Simulation summary

Task: estimate the r2SCAN meta-GGA result for O₄Tl₃V (Imm2, No. 44) (+1.5% [100] uniaxial strain).
Answer: energy difference ΔE with respect to the unstrained lattice 0.695 meV per atom and uniaxial stress (+ tensile, − compressive) 0.765 GPa

Task: estimate the r2SCAN-L result for ordered Sn₀.₂₅Si₀.₇₅ (Cm, No. 8) (+1.5% (001) biaxial strain).
Answer: energy difference ΔE with respect to the unstrained lattice 4.379 meV per atom and average in-plane stress (tensile positive) 2.200 GPa

Q: What does r2SCAN meta-GGA give for GeNaSb (P6₃mc, No. 186) (+1% (0001) biaxial strain)?
A: The energy difference ΔE with respect to the unstrained lattice is 1.407 meV per atom and the average in-plane stress (tensile positive) is 0.799 GPa.

Task: estimate the r2SCAN meta-GGA result for Ba₂O₆PbSn (C2/m, No. 12) (+2% strain along the [100] axis, no transverse cell relaxation).
Answer: energy difference ΔE with respect to the unstrained lattice 4.256 meV per atom and uniaxial stress (+ tensile, − compressive) 4.462 GPa

Task: estimate the MACE-MPA-0 (machine-learned potential) result for BaRh2GeAs (I4mm) (+1.5% biaxial strain in the (001) plane).
Answer: energy difference ΔE with respect to the unstrained lattice 3.318 meV per atom and average in-plane stress (tensile positive) 1.577 GPa

Q: What does HISS+SOC give for ordered LiHgP₀.₅Sb₀.₅ (R3m, No. 160) (-1.5% [11̄00] uniaxial strain)?
A: The energy difference ΔE with respect to the unstrained lattice is 1.061 meV per atom and the uniaxial stress (+ tensile, − compressive) is -1.082 GPa.

Task: estimate the r2SCAN+SOC result for Cl₄Rb₃Tl (I4/mmm, No. 139) (-3% (100) biaxial strain).
Answer: energy difference ΔE with respect to the unstrained lattice 10.69 meV per atom and average in-plane stress (tensile positive) -1.773 GPa

Task: estimate the PET-OMat-S (machine-learned potential) result for rutile GeO₂ (P4₂/mnm, No. 136) (+1% [110] uniaxial strain).
Answer: energy difference ΔE with respect to the unstrained lattice 1.040 meV per atom and uniaxial stress (+ tensile, − compressive) 3.384 GPa

Q: What does PBEsol+D3 give for HKS (P2₁/m, No. 11) (-1.2% (001) biaxial strain)?
A: The energy difference ΔE with respect to the unstrained lattice is 0.995 meV per atom and the average in-plane stress (tensile positive) is -0.535 GPa.

Q: What does r2SCAN+SOC give for Cl₄CsK₂Tl (P2/m, No. 10) (+1.6% (001) biaxial strain)?
A: The energy difference ΔE with respect to the unstrained lattice is 1.076 meV per atom and the average in-plane stress (tensile positive) is 0.309 GPa.

Q: What does DFT-LDA give for MgZn4Se3Te2 (R3m) (+2% biaxial strain in the (0001) plane, other dimensions held)?
A: The energy difference ΔE with respect to the unstrained lattice is 8.140 meV per atom and the average in-plane stress (tensile positive) is 2.484 GPa.

Task: estimate the TM result for MgHgSe2 (I-42d) (+2% uniaxial strain along [001], other dimensions held).
Answer: energy difference ΔE with respect to the unstrained lattice 2.034 meV per atom and uniaxial stress (+ tensile, − compressive) 1.203 GPa

Q: What does DFT (PBEsol) give for B₂NP (P4̄m2, No. 115) (+1.6% (001) biaxial strain)?
A: The energy difference ΔE with respect to the unstrained lattice is 6.475 meV per atom and the average in-plane stress (tensile positive) is 7.554 GPa.

Q: What does AM05 give for MgCd3S3Se (P3m1) (+1.2% biaxial strain in the (0001) plane)?
A: The energy difference ΔE with respect to the unstrained lattice is 1.961 meV per atom and the average in-plane stress (tensile positive) is 1.068 GPa.

Task: estimate the GFN1-xTB (tight binding) result for 4H-SiC (P63mc) (-3.6% biaxial strain in the (0001) plane).
Answer: energy difference ΔE with respect to the unstrained lattice 47.88 meV per atom and average in-plane stress (tensile positive) -19.85 GPa

Q: What does AM05 give for Al₂BGaN₄ (I4̄, No. 82) (-3% biaxial strain in (001), no Poisson relaxation)?
A: The energy difference ΔE with respect to the unstrained lattice is 30.07 meV per atom and the average in-plane stress (tensile positive) is -17.67 GPa.